DFT results

When B<sub>4</sub>AsP<sub>3</sub> in P-43m, no. 215 is calculated with MS1, the hole effective mass m<sub>h</sub>* harmonically averaged over directions is 0.298 m0 and the ΔE<sub>mix</sub> vs. F-43m BP and F-43m BAs is 12.92 meV per atom. We ran AM05 on SrMn<sub>2</sub>Sb<sub>2</sub> in P-3m1, no. 164 (+1% biaxial strain in the (0001) plane) (remark: not the ground state) and found that its density of states within about 0.2 eV of the Fermi energy is 1.300 states/eV per atom, its near-E<sub>F</sub> spin polarization is -53.74 % and its maximum atom-resolved spin moment is 3.271 μB. We ran DFT (PBEsol) on InBiTa<sub>2</sub>O<sub>8</sub> in P-1, no. 2 (+1.6% biaxial strain in the (001) plane, other dimensions held) (remark: without LO-TO splitting) and found that its maximum zone-center phonon frequency (no LO-TO splitting) is 848 cm^-1. When HgZnCdSe<sub>3</sub> in Cc, no. 9 (-1% uniaxial strain along [010]) is calculated with PET-OMat-S (machine-learned potential), the volume is 28 Å3/atom.